{"formula": "bare (100) face of TiN", "case": "surface Ti atom (bonded to 5 N, and to Cl of the adsorbate; 0.1 Å below the adsorbate-free surface's top heavy atom; one of 2 alike) beside the adsorbed product of the step BCl3 → BCl2* + Cl*, coverage 0.86 per nm²", "xc": "r2SCAN ΔSCF on r2SCAN+rVV10 geometries", "remark": "its lab check passed, but had no case like this; the product may have lower forms", "ΔBE(Ti 2p3/2) vs. the substrate peak [eV]": 0.08, "initial-state contribution to the Ti 2p3/2 core-level shift relative to the substrate peak [eV]": 0.18, "screening component of the substrate-referenced titanium 2p3/2 binding-energy shift [eV]": -0.10}
{"formula": "anatase TiO2(001) hydroxylated to 4.7 terminal OH groups/nm²", "case": "surface Ti atom (bonded to 5 O, and to N of the adsorbate; 1.6 Å below the adsorbate-free surface's top heavy atom) beside intact adsorbed benzotriazole, coverage 0.78 per nm²", "xc": "PBEsol ΔSCF on r2SCAN+rVV10 geometries", "remark": "its lab check passed, but had no case like this; the real surface's full reconstruction is left out; less sure for a transition metal in a compound", "ΔBE(Ti 2p3/2) vs. the substrate peak [eV]": 0.01}
{"formula": "bare (001) surface of C54-TiSi2", "case": "surface Ti atom (bonded to 6 Si, and to N, O and C of the adsorbate; level with the adsorbate-free surface's top heavy atom) beside reacted Co(CO)3(NO) (split into C3CoO3 (on Si and Ti), N (on Si and Ti) and O (on Si and Ti)), coverage 0.64 per nm²", "xc": "PBEsol ΔSCF on r2SCAN+rVV10 geometries", "remark": "its lab check passed, but had no case like this; the thin slab distorts; the surface is metastable, as it has a lower form; other products may be lower", "ΔBE(Ti 2p3/2) vs. the substrate peak [eV]": 0.68}